{"formula": "MoSi2O6", "sg": "C2/c, No. 15", "case": "neutral Si antisite on the Mo site, 36-atom cell, from the pure elements", "xc": "LDA", "remark": "doubtful: it includes the strain energy of another functional's geometry", "E_f [eV]": -1.65}
{"formula": "RbCrSe2", "sg": "R3m, No. 160", "case": "neutral Se vacancy (site 2 of 2), 28-atom cell, from the pure elements", "xc": "LDA", "remark": "doubtful: it includes the strain energy of another functional's geometry", "E_f [eV]": 3.28}
{"formula": "RhCoAl2", "sg": "Fm-3m, No. 225", "case": "neutral Rh vacancy, 32-atom cell, from the pure elements", "xc": "MACE-MPA-0 (machine-learned potential)", "E_f [eV]": 2.25}
{"formula": "MgWPd6", "sg": "P4/mmm, No. 123", "case": "neutral Pd antisite on the W site, 32-atom cell, from the pure elements", "xc": "HSE06", "remark": "doubtful: it includes the strain energy of another functional's geometry", "E_f [eV]": -0.17}
{"formula": "NbTi5C6", "sg": "P2/m, No. 10", "case": "neutral C vacancy (site 2 of 4), 24-atom cell, from the pure elements", "xc": "PBEsol", "E_f [eV]": 0.95}
{"formula": "CaGa3Al", "sg": "I4mm", "case": "neutral Ga-on-Al antisite, 25-atom cell, from the pure elements", "xc": "HSE06", "remark": "doubtful: it includes the strain energy of another functional's geometry", "E_f [eV]": -0.23}
{"formula": "YMnCrSi2", "sg": "I-4m2, No. 119", "case": "neutral Y antisite on the Cr site, 25-atom cell, from the pure elements", "xc": "PBEsol", "E_f [eV]": 1.70}
{"formula": "MgCd2HgTe4", "sg": "Amm2, No. 38", "case": "neutral Te vacancy (next to 2 Cd and 2 Hg), 32-atom cell, from the pure elements", "xc": "r2SCAN", "E_f [eV]": 1.81}